Calculated properties

- RbNbI2Cl4 (P-1): r²SCAN (remark: doubtful: the cell and its end members may not have kept one structure) enthalpy of mixing ΔH$_{mix}$ from the R$\bar{3}$ end members RbNbCl$_6$ and RbNbI$_6$ 11.58 meV atom⁻¹